Simulation summary

Q: What does DFT (r2SCAN) give for Ag₂In₅Mg₄ (space group P2/m)?
A: The real part of the dielectric function at 633 nm is -32 and the Im(ε) at 633 nm is 18.

Task: estimate the DFT (r2SCAN) result for Cu₂Ga₂Pd (space group C2/m).
Answer: d_NN(Cu–Ga) 2.57 Å and d_NN(Pd–Ga) 2.61 Å

Q: What does DFT (r2SCAN) give for InIr₄Sn₃Sr₂ (space group P4̄m2)?
A: The free-carrier plasma frequency is 3.61 eV, the square root of the mean-square Fermi velocity is 5.06 ×10⁵ m/s, the ρ_0λ product is 19.9 ×10⁻¹⁶ Ω m², the ħω_p,min is 2.79 eV, the ħω_p (max) is 3.95 eV and the ρ_0λ along the best axis is 16.3 ×10⁻¹⁶ Ω m².

Q: What does r2SCAN+rVV10 give for C₁₇H₁₄ClN₃O₄ (space group C2/c)?
A: The cell volume per atom is 9.6 Å³ per atom.

Q: What does r2SCAN+rVV10 shifted to the HSE06 gap give for ordered PbBr₁.₅Cl₀.₅ (space group C2/m)?
A: The RI at 589 nm (16° from the c axis) is 2.22, the n_b(589 nm) is 2.26 and the index of refraction at 589 nm along a principal axis tilted 43° from a is 2.29.

Task: estimate the DFT (r2SCAN) result for CoFe₄RhSi₂ (space group P4̄m2).
Answer: volume-specific absorption cross-section σ_abs/V of a small sphere in H₂O (400–700 nm) 14 μm²/μm³ and volume-specific absorption cross-section σ_abs/V of a small sphere in H₂O (700–1350 nm) 4.2 μm²/μm³

Q: What does DFT (r2SCAN) give for Bi₂CNZr₄ (space group P3̄m1)?
A: The density of states at the Fermi level is 0.46 per eV per atom.

Q: What does DFT (r2SCAN) give for Ca₅FGe₃ (space group I4/mcm)?
A: The ΔH_f is -1.33 eV per atom.

Task: estimate the r2SCAN shifted to the HSE06 gap result for S₇Sn₂Sr₃ (space group Pbam).
Answer: refractive index at 589 nm for light polarized along a 2.75, n_b(589 nm) 2.66 and index of refraction for c-polarized light (589 nm) 2.56

Task: estimate the DFT (r2SCAN) result for CKO (space group I4/mmm).
Answer: energy separation between the two highest valence bands 0.00 eV

Q: What does DFT (r2SCAN) give for Ga₂Ru₃Sc₂ (space group C2/m)?
A: The minimum Ga–Ga interatomic distance is 2.46 Å, the d_NN(Ru–Ga) is 2.49 Å, the minimum Ru–Ru interatomic distance is 2.50 Å and the d_NN(Sc–Ru) is 2.74 Å.

Q: What does r2SCAN+U+rVV10 give for RbNaFe2Br8 (space group C2/m)?
A: The density-of-states mass of conduction electrons is 25 m_e, the effective density of states in the conduction band at 300 K is 3.1e+21 cm^-3, the separation between the lowest conduction band and the next one of the same spin is 0.00 eV, the hole effective mass m_h* is 4.3 m_e, the hole density-of-states effective mass is 5.2 m_e and the N_v at 300 K is 3e+20 cm^-3.